Calculations on Ba3CaTa2O9 (P-3m1) with r2SCAN yield a mean electronic relative permittivity of 4.209, a long-wavelength refractive index (mean over directions) of 2.052 and a birefringence (extraordinary less ordinary index) of -0.032.
Calculations on AcSr₂NaTe₂Se₂ (P2/m) (+2% uniaxial strain along [010]) with PBEsol (remark: doubtful) yield a mean electronic relative permittivity of 6.109 and a long-wavelength refractive index (mean over directions) of 2.472.
Calculations on Zn₂GeSiSbP₃ (P1) with PBEsol (remark: doubtful) yield a mean electronic relative permittivity of 13.81 and a long-wavelength refractive index (mean over directions) of 3.717.
With r2SCAN, we obtain for BaKSb (F4̄3m) a mean electronic relative permittivity of 5.526, a long-wavelength refractive index (mean over directions) of 2.351 and a birefringence (extraordinary less ordinary index) of 0.000.
Calculations on Mg₃Ba₂O₅ (Immm) with r2SCAN yield a mean electronic relative permittivity of 3.710 and a long-wavelength refractive index (mean over directions) of 1.926.
Calculations on H4PbNCl3 (R3) with LDA (remark: doubtful) yield a mean electronic relative permittivity of 3.654, a long-wavelength refractive index (mean over directions) of 1.911 and a birefringence (extraordinary less ordinary index) of 0.101.
Calculations on PtPdCa₂H₈ (C2/m) with r2SCAN yield a mean electronic relative permittivity of 5.757 and a long-wavelength refractive index (mean over directions) of 2.399.
With SG4, we obtain for GaInSSe (P6₃mc) (remark: doubtful) a mean electronic relative permittivity of 7.120 and a long-wavelength refractive index (mean over directions) of 2.668.
With r2SCAN, we obtain for Al₂Cu₂SeSTe₂ (C2) (+3% uniaxial strain along [010], other dimensions held) (remark: doubtful) a mean electronic relative permittivity of 7.586 and a long-wavelength refractive index (mean over directions) of 2.754.
Calculations on AlBa₂AsO₆ (Fm3̄m) with AM05 (remark: doubtful) yield a mean electronic relative permittivity of 5.389 and a long-wavelength refractive index (mean over directions) of 2.321.
Calculations on Bi₂LuNaO₆ (R3) with AK13 (remark: doubtful) yield a mean electronic relative permittivity of 5.673 and a long-wavelength refractive index (mean over directions) of 2.382.
Calculations on BiLu₂SbO₆ (R3) with r2SCAN yield a mean electronic relative permittivity of 4.025, a long-wavelength refractive index (mean over directions) of 2.006 and a birefringence (extraordinary less ordinary index) of -0.053.
With PBEsol, we obtain for Au₂LaRbBr₆ (R3) (on the lattice of RbLaIn2Br6) a mean electronic relative permittivity of 3.516, a long-wavelength refractive index (mean over directions) of 1.875 and a birefringence (extraordinary less ordinary index) of -0.142.
With r2SCAN, we obtain for orthorhombic BaSi2 (Pnma) (+0.5% uniaxial strain along [001]) (remark: doubtful) a mean electronic relative permittivity of 10.25 and a long-wavelength refractive index (mean over directions) of 3.202.
Calculations on PdHfBa₂O₆ (Fm3̄m) with PBEsol (remark: doubtful) yield a mean electronic relative permittivity of 6.944, a mean lattice thermal conductivity at 300 K of 7.611 W/(m K), a mean lattice thermal conductivity at 300 K with a single isotope of each element of 7.666 W/(m K) and a long-wavelength refractive index (mean over directions) of 2.635.
With PBEsol, we obtain for SnZn₂GeP₄ (I4̄) (+3.6% shear strain between [100] and [001]) (remark: doubtful) a mean electronic relative permittivity of 12.50 and a long-wavelength refractive index (mean over directions) of 3.536.
Calculations on MgCdZnO3 (P-3m1) (-2% uniaxial strain along [0001]) with PBEsol (remark: doubtful) yield a mean electronic relative permittivity of 5.043 and a long-wavelength refractive index (mean over directions) of 2.245.
Calculations on NbLu₂LiO₆ (R3) with r²SCAN+D3(BJ)-ATM yield a mean electronic relative permittivity of 4.024, a long-wavelength refractive index (mean over directions) of 2.006 and a birefringence (extraordinary less ordinary index) of -0.062.
With r2SCAN, we obtain for K₃CsH₄O₄ (P1) a mean electronic relative permittivity of 2.475 and a long-wavelength refractive index (mean over directions) of 1.573.
Calculations on Sn₂ZrS₃Se₃ (P3m1) with r²SCAN+D3(BJ)-ATM (remark: doubtful) yield a mean electronic relative permittivity of 8.024 and a long-wavelength refractive index (mean over directions) of 2.833.
Calculations on ZnCd₂BeSe₄ (R3m) (on the lattice of BeCd2ZnS4) with PBEsol (remark: doubtful) yield a mean electronic relative permittivity of 7.334 and a long-wavelength refractive index (mean over directions) of 2.708.
Calculations on CaPbSeO6 (P312) with LDA yield a mean electronic relative permittivity of 4.225, a long-wavelength refractive index (mean over directions) of 2.056, a birefringence (extraordinary less ordinary index) of -0.314 and a lowest optical phonon at the zone centre (negative if imaginary) of 89.38 cm⁻¹.
With HLE16, we obtain for magnesium tin nitride (I4̄2d) a mean electronic relative permittivity of 5.098 and a long-wavelength refractive index (mean over directions) of 2.258.
Calculations on CuCsClBr (Cmcm) with r²SCAN+D4 yield a mean electronic relative permittivity of 3.428 and a long-wavelength refractive index (mean over directions) of 1.851.